{"formula": "cation-codoped polar orthorhombic HfO2 containing Ca (6.25% of cation sites) and Nb (12.5% of cation sites)", "case": "zero external stress, single Hf26Nb4Ca2O64 SQS cell, concerted ferroelectric switching by O migration across the cation layers via Pbcm", "xc": "HSE06 on r²SCAN+rVV10 geometries", "theoretical band gap (at the transition state) [eV]": 4.23}
{"formula": "ferroelectric orthorhombic ZrO2 (space group Pca21) with 3.12% of the anion sites occupied by N and 3.12% by Cl", "case": "Zr32O60N2Cl2 cell at zero stress, coherent polarization reversal via the tetragonal structure", "xc": "DFT (PBEsol)", "remark": "the same calculation in r2SCAN+rVV10 missed its lab check; real films switch at far lower fields", "intrinsic coercive field from the path's steepest slope (forward) [MV/cm]": 11.3, "intrinsic coercive field from the path's steepest slope (backward) [MV/cm]": 9.4}
{"formula": "α-cristobalite SiO2(101) slab bearing 4.9 single silanols (≡Si-OH) per square nanometer of surface", "case": "band of the O-H stretch of weakly hydrogen-bonded OH bonded to Hf and Si (one mode per cell) at the reacting site after the step Hf-O-H* + TiCl4 → Hf-O-TiCl3* + HCl (earlier: HfCl4 binds at O-H and loses Cl as HCl, then H2O replaces the grafted group's Cl with OH, releasing HCl (three times)), in-plane cell area of 1.6 nm²", "xc": "DFT (PBEsol)", "remark": "not checked against measurements; the product may have lower forms; rough, from few k-points", "infrared intensity (per cell, summed over both in-plane directions) [km/mol]": 440}
{"formula": "perovskite BaZrO3 with 2 Na for Ba and 1 O vacancy in 8 formula units", "case": "lowest arrangement found, stress-free, space group Pmm2, pseudocubic axes a ≤ b ≤ c", "xc": "r²SCAN+rVV10", "remark": "not checked against measurements; includes local shifts around the defects", "mean polar displacement of Zr along a [Å]": 0.015, "mean polar displacement of Zr along b [Å]": 0.000, "mean polar displacement of Zr along c [Å]": 0.000}
{"formula": "PtAl2", "sg": "Fm-3m", "case": "fluorite-type structure, in biaxial tension in (111), equal strains in the plane, free along its normal", "xc": "DFT (r2SCAN)", "strain normal to the plane (at 0.8% biaxial strain) [%]": -0.8, "strain normal to the plane (at 2% biaxial strain) [%]": -2.0, "strain normal to the plane (at 4% biaxial strain) [%]": -3.7, "strain normal to the plane (at 6% biaxial strain) [%]": -5.3}
{"formula": "4H-SiC", "sg": "No. 186", "case": "vanadium incorporated on the silicon sublattice neighboring a carbon interstitial, 4H polytype, charge 0, spin 1/2, on the quasi-cubic site of Si, about Cs symmetry, nucleus: C with 3 Si at 1.85 to 1.86 Å and 1 V at 1.97 Å, 1.97 Å from the atom with the most spin, mean of 2 alike", "xc": "DD-PBE0 on HSE06 geometries", "isotropic ¹³C hyperfine coupling a [MHz]": -10.4, "axial ¹³C hyperfine coupling b (A∥ = a + 2b) [MHz]": 1.99, "net spin on the atom (in its Voronoi cell) [electrons]": 0.003}
{"formula": "(NH2 + H)/AlN(10-10) at full coverage (one NH2 atop each surface Al, one H atop each surface N)", "case": "band of the Al-N stretch of NH2 bonded to Al (mixed with the rock of NH2 bonded to Al; motion of the slab's own bonds; 4 modes per cell) at the reacting site before the step N-H* + Hf(NEtMe)4 → N-Hf(NEtMe)3* + HNEtMe, in-plane cell area of 0.9 nm²", "xc": "r²SCAN+rVV10", "remark": "not checked against measurements", "infrared intensity (per cell, field normal to the surface) [km/mol]": 67}
{"formula": "zb-AlN:Be,Zr with Be on 4.17% and Zr on 4.17% of cation sites", "case": "fully relaxed Al44Be2Zr2N48 supercell, one special quasi-random structure", "xc": "r²SCAN+rVV10", "volume per cation site [Å³]": 20.99}
{"formula": "bare α-Al2O3(1-102)", "case": "etch step Cl2(g) → Cl (on 1 Al) + Cl (on 1 O) (Cl2 breaking its Cl-Cl bond), 1.22 nm² cell", "xc": "r²SCAN+rVV10", "remark": "not checked against measurements", "adsorption energy before reaction (negative if bound) [eV]": -0.79, "reaction energy (from the separated reactants to the product) [eV]": -0.58}
{"formula": "substitutional F on the O site in amorphous Ga-Zn-O (Ga:Zn = 1:1)", "case": "charge +1, as a fluoride ion, with F bonded to Zn at 1.97 Å, Ga at 2.06 Å, Zn at 2.20 Å", "xc": "DFT (r2SCAN)", "remark": "a learned potential made the glass", "highest harmonic wavenumber of the defect's atoms, with the host held [cm-1]": 433, "Bader charge of that F [e]": -0.80}
{"formula": "amorphous ternary oxide containing indium and gallium in a mole ratio of 1 to 2", "case": "O atom (neighbours Ga at 1.81 Å (which has 4 O), Ga at 1.88 Å (5 O), In at 2.14 Å (6 O)), quenched, defect-free, sample ID 6, 1 eV broadening applied, energy calibrant: measured ZnO peak", "xc": "r²SCAN with a full core hole", "remark": "such values missed their lab check; a learned potential made the glass", "onset of the O K-edge absorption (where the cross-section reaches 0.25 Mb) [eV]": 532.46, "centroid of the O K-edge absorption (over 528 to 548 eV) [eV]": 539.08, "peak energy of the O K-edge absorption (1st of 3 peaks) [eV]": 534.2, "peak energy of the O K-edge absorption (2nd of 3 peaks) [eV]": 536.4, "peak energy of the O K-edge absorption (3rd of 3 peaks) [eV]": 539.5}
{"formula": "aqueous oxidation of the Si-B bond of SiF3-BH3⁻ (a cluster model of boron-doped silicon) by peracetic acid", "case": "with 3 extra water molecules treated explicitly, 1 mol L⁻¹ etchant, oxidation via a multistep mechanism", "xc": "ωB97M-V/C-PCM//B3LYP-D4", "remark": "this method missed its lab check; the change with temperature is unreliable", "log10 of the Eyring rate per bond in s⁻¹ (80 °C, 1 mol/L of etchant)": -7.3}
{"formula": "SnSSe/SnS2 stack with the upper layer slid 5/6 of the long diagonal away from AbC CaB stacking, SnSSe uppermost in S-Sn-Se order from the bottom", "case": "AbC AbC at 1/3, sites lettered bottom first, anions capitalized, common strained lattice", "xc": "r²SCAN+rVV10", "remark": "not checked against measurements", "energy relative to AbC AbC stacking [meV per unit cell]": 53.18, "interlayer spacing between the facing atomic planes [Å]": 3.497, "electrostatic potential step (vacuum above minus below) [mV]": 300.7}
{"formula": "amorphous 3:2:1 indium-gallium-zinc oxide", "case": "Ga atom (bonded to 4 O at 1.82 to 1.88 Å), quenched, defect-free, sample ID 4", "xc": "DFT (r2SCAN)", "remark": "such values missed their lab check; a learned potential made the glass", "quadrupole coupling C_Q of ⁷¹Ga [MHz]": 9.9, "field-gradient asymmetry η": 0.83}
{"formula": "amorphous ternary oxide containing indium and gallium in a mole ratio of 1 to 1", "case": "In atom (neighbours O at 2.01, 2.02, 2.11, 2.12 and 2.45 Å; nearest metal Ga at 3.04 Å), quenched, defect-free, sample ID 7", "xc": "HSE06 ΔSCF on r²SCAN geometries", "remark": "not checked against measurements; a learned potential made the glass", "core-level In 3d binding-energy shift (relative to its element's mean in the defect-free film) [eV]": 0.08}
{"formula": "adsorbed Mn monomer on compressively strained Rh(111) (3%, biaxial)", "xc": "RPBE", "remark": "the same calculation in r2SCAN+rVV10 missed its lab check on metal adatoms", "adsorption energy from the free atom (negative if bound) [eV]": -3.016}
{"formula": "second intermediate of Ga-Sb bond breaking in the aqueous etching of GaSb by HF (modeled with the Ga(OH)2(H2O)-SbH2 cluster)", "case": "3 further explicit waters, etchant at 1 mol/L, a path on which the metal first binds the new group; at this point: with the bond broken and a new group other than water on the metal", "xc": "B3LYP-D4/C-PCM", "angle between the new bond and the bond to the leaving group [degrees]": 121}
{"formula": "reaction Ti(N(CH3)2)2Cl2* → Ti(CH3NCH2)(N(CH3)2)Cl2* + H* on Al-terminated Al3Ti(110) precovered with 17.1 H per nm²", "case": "in-plane cell area 1.4 nm²", "xc": "harmonic transition-state theory on r²SCAN+rVV10//rev-vdW-DF2", "remark": "the same calculation in rev-vdW-DF2 missed its lab check on clean surfaces' barriers; the barrier may be far too high, as the path may not begin at the reactant's lowest pose; the layer rearranges into a higher form than its reference, and a lower one may exist; the search may have missed a lower arrangement of the layer; the barrier may be too low, as DFT didn't follow the whole path; may be too fast, as any rise to the separated fragments isn't counted", "log10 of the reaction probability per collision from the gas (300 °C, if the layer doesn't block it)": -5.5}
{"formula": "amorphous In-Ga-Zn oxide (In:Ga:Zn = 4:1:1)", "case": "In atom (bonded to 5 O; 2.01 Å from the defect) at an O vacancy with one H 4.0 Å away (charge -1; as H on metal; the missing O was bonded to 4 In; the metals nearest to the vacant site are In at 1.7 Å, In at 1.9 Å, In at 2.0 Å, Zn at 3.7 Å and Ga at 3.8 Å)", "xc": "DFT (r2SCAN)", "remark": "such values missed their lab check, which had only other elements; a learned potential made the glass; metals trap two of the electrons, and in HSE06 such forms are almost never as stable as charge +1", "quadrupole coupling C_Q of ¹¹⁵In [MHz]": 167, "field-gradient asymmetry η": 0.89}
{"formula": "Si2Cl6* ⟶ SiCl2SiCl3* + Cl* on a 5.1 nm⁻² F-precovered, Si-terminated PtSi(011) surface (b < a < c)", "case": "in-plane cell area 1.58 nm²", "xc": "harmonic transition-state theory on RPBE//rev-vdW-DF2", "remark": "the layer rearranges into a higher form than its reference, and a lower one may exist; may be too fast, as any rise to the separated fragments isn't counted; the reactant is unbound in this method, so this means little", "log10 of the forward rate constant in s⁻¹ (200 °C)": -28.1, "log10 of the forward rate constant in s⁻¹ (300 °C)": -21.1, "log10 of the forward rate constant in s⁻¹ (400 °C)": -16.1}
{"formula": "amorphous As2Se3", "case": "reaction As-As + H2 → As-H + H-As of one molecule with one As-As bond, at one 2.54 Å bond picked as typical, with the attacked As bonded to 2 Se and 1 As, and the leaving As to 2 Se and 1 As at angles of 86° and 96° to the bond", "xc": "transition-state theory on r²SCAN+rVV10", "remark": "not checked against measurements; a learned potential made the glass; may be several orders of magnitude too high; no tunnelling or back reaction", "log10 of the rate constant in s⁻¹ (once the molecule is beside the bond, 25 °C)": -14.4, "log10 of the rate per bond in s⁻¹ (in equilibrium with the gas at 1 bar, 25 °C)": -23.1}
{"formula": "amorphous ternary oxide containing indium and gallium in a mole ratio of 2 to 1", "case": "O atom (bonded to 2 In and 2 Ga; to 1 In and 2 Ga without the defect; 2.98 Å from the defect) at an O vacancy (charge 0; the missing O was bonded to 3 In; nearest metals In at 1.7 Å, In at 2.0 Å, In at 2.2 Å, In at 3.2 Å and In at 3.3 Å)", "xc": "DFT (r2SCAN)", "remark": "such values missed their lab check; a learned potential made the glass", "quadrupole coupling C_Q of ¹⁷O [MHz]": 4.70, "field-gradient asymmetry η": 0.28}
{"formula": "H2O2/r-SnO2(110) (clean)", "case": "associative (non-dissociative) adsorption at 0.78 nm⁻²", "xc": "r²SCAN+rVV10", "remark": "depends on the slab's thickness; at best metastable, as a reacted form is lower in r2SCAN+rVV10", "adsorption energy (negative if bound) [eV]": -1.66}
{"formula": "Mo2C", "sg": "Pbcn", "case": "O trapped at a vacancy of C, O next to 6 Mo", "xc": "r²SCAN+rVV10 on rescaled r²SCAN geometries", "remark": "not checked against measurements; the lowest interstitial has a host atom off its site, which may take a high barrier to reach; in the undisturbed crystal it would dissolve less, bind to vacancies more strongly and perhaps move faster", "binding energy of interstitial O to the vacancy (positive if they attract, without zero-point energy) [eV]": 1.36, "binding energy of interstitial O to the vacancy (positive if they attract, with zero-point energy from r2SCAN) [eV]": 1.41}
{"formula": "loss of one H atom from adsorbed CH3CHCH to the surface, forming CH2CHCH* and H*, on Al-terminated NiAl(100)", "xc": "r²SCAN+rVV10//rev-vdW-DF2", "remark": "the same calculation in rev-vdW-DF2 missed its lab check", "activation barrier from the adsorbed reactant [eV]": 1.03}
{"formula": "Si", "case": "Bi_Si-Te_Si associate, M_tot = 0 μ_B at q = +1, M_tot = 1 μ_B at q = 0", "xc": "DD-r²SCAN", "remark": "it has rearranged away from the named sites; such values missed their lab check", "relaxation energy (charge +1, from the geometry of charge 0) [eV]": 0.04, "Huang Rhys factor (charge +1, from the geometry of charge 0)": 1.8, "effective phonon energy (charge +1, along the +1/0 configuration coordinate) [meV]": 23, "relaxation energy (charge 0, from the geometry of charge +1) [eV]": 0.04, "Huang Rhys factor (charge 0, from the geometry of charge +1)": 1.6, "effective phonon energy (charge 0, along the +1/0 configuration coordinate) [meV]": 22}
{"formula": "β-Si3N4(0001) with 6.0 NH2 and 6.0 NH per nm²", "case": "reaction N-SiHCl2* + H → N-SiCl2* + H2 (hydrogen abstraction by a radical; following N-H* + SiHCl3 → N-SiHCl2* + HCl; the grafted Si is bonded to one NH of the surface), 1.50 nm² cell", "xc": "HSE06-D3(BJ)//r²SCAN+rVV10", "remark": "not checked against measurements; no other adsorption site was searched", "adsorption energy before reaction (negative if bound) [eV]": 0.00}
{"formula": "Si on Al's site near the interface of Al2O3 on Si(001)", "case": "2.5 Å into the amorphous Al2O3 from interface 2, the lower (001) face of Si against Al2O3, at a site bonded to 4 O, Fermi level at the VBM of Si, against Si and fcc Al", "xc": "DFT (r2SCAN)", "remark": "one site in one model; includes a wider rearrangement of the stack; not checked against measurements", "formation energy (charge +1) [eV]": 0.84}
{"formula": "Ir", "sg": "No. 225", "case": "(111) cleavage through a layer of substitutional Zr on Ir sites, 3.91 Zr atoms/nm² (1 per 4 primitive surface cells), charge-neutral supercell, cleaved between atomic layers 2.22 Å apart", "xc": "DFT (r2SCAN)", "rigid separation energy (at a rigid opening of 0.25 Å) [J/m²]": 0.512, "rigid separation energy (at a rigid opening of 0.45 Å) [J/m²]": 1.272, "rigid separation energy (at a rigid opening of 0.65 Å) [J/m²]": 2.055, "rigid separation energy (at a rigid opening of 0.9 Å) [J/m²]": 2.908, "rigid separation energy (at a rigid opening of 1.4 Å) [J/m²]": 4.053, "rigid separation energy (at a rigid opening of 2.2 Å) [J/m²]": 4.805}
{"formula": "fragmentation of adsorbed SiH2I2 into adsorbed SiH2I and one iodine adatom on the Si-terminated (112) face of tetragonal WSi2 with silicon predeposited at an areal density of 14.5 atoms/nm²", "case": "in-plane cell area 1.24 nm²", "xc": "optB88-vdW//rev-vdW-DF2", "remark": "the same calculation in rev-vdW-DF2 missed its lab check on clean surfaces' barriers; the surface itself rearranges; the layer rearranges into a lower form than its reference; an adsorbed state may be short-lived; the barrier may be far too high, as the path may not begin at the reactant's lowest pose; the search may have missed a lower arrangement of the layer", "activation barrier from the adsorbed reactant [eV]": 0.38}
{"formula": "gaseous V(NtBu)Br3", "case": "name: tribromo(tert-butylimido)vanadium", "xc": "binary-encounter-Bethe (BEB) theory on G0W0 levels//ωB97X-D3(BJ)", "remark": "not checked against measurements", "electron-impact ionization rate coefficient (Maxwellian electrons, kT = 2 eV) [m³/s]": 8.1e-16, "electron-impact ionization rate coefficient (Maxwellian electrons, kT = 3 eV) [m³/s]": 6.8e-15, "electron-impact ionization rate coefficient (Maxwellian electrons, kT = 5 eV) [m³/s]": 4.4e-14, "electron-impact ionization rate coefficient (Maxwellian electrons, kT = 10 eV) [m³/s]": 2.2e-13}
{"formula": "gaseous Si(O)HMe", "case": "name: hydrido(methyl)oxosilicon", "xc": "G0W0@ωB97X-D3(BJ)//ωB97X-D3(BJ)", "remark": "not checked against measurements", "binding energy of occupied level 7 (counted from the highest, with levels of like energy grouped) [eV]": 23.7, "binding energy of occupied level 8 (counted from the highest, with levels of like energy grouped) [eV]": 28.4}